| Compound | Symmetry | Functional | CIE 1976 lightness | a* | b* (CIELAB color) | C* value in CIELAB color space |
|---|---|---|---|---|---|---|
| Pd5P2 | C2/c | DFT (r2SCAN) | 77 | 1 | 10 | 10 |
| AgPd2Fe | P4/mmm | DFT (r2SCAN) | 81 | -2 | -3 | 3 |
| La6FeBi2 | Fm-3m | r2SCAN+rVV10 | 77 | -6 | 7 | 9 |
| AlAuAgCu | F-43m | DFT (r2SCAN) | 84 | 26 | 23 | 35 |
| SnRu2La2 | C2/c | DFT (r2SCAN) | 79 | 2 | -1 | 3 |
| Au4CuCa2Si3 | P-4m2 | DFT (r2SCAN) | 77 | 3 | -2 | 4 |
| ZnRu4Ta3 | Pmmm | DFT (r2SCAN) | 78 | 2 | -3 | 3 |
| BiIn2Ba | Cmcm | r2SCAN+rVV10 | 76 | -3 | -4 | 5 |
| lithium iron arsenide | P4/nmm | DFT (r2SCAN) | 73 | -1 | 5 | 5 |
| Ir2La2Si | C2/c | DFT (r2SCAN) | 74 | 2 | 0.00 | 3 |
| Ag2Ca3 | P4/mbm | DFT (r2SCAN) | 88 | 1 | 4 | 4 |
| ZnCuZrHf | F-43m | DFT (r2SCAN) | 77 | -2 | 8 | 8 |
| Sc3CSb | Pm-3m | DFT (r2SCAN) | 65 | 1 | 5 | 5 |
| La2ScPt3Ge4 | P-4m2 | DFT (r2SCAN) | 73 | 4 | -1 | 4 |
| Y3SbTe2 | P-3m1 | r2SCAN+rVV10 | 56 | -5 | -7 | 8 |
| Nb4Zr | C2/m | DFT (r2SCAN) | 78 | 3 | 0.00 | 3 |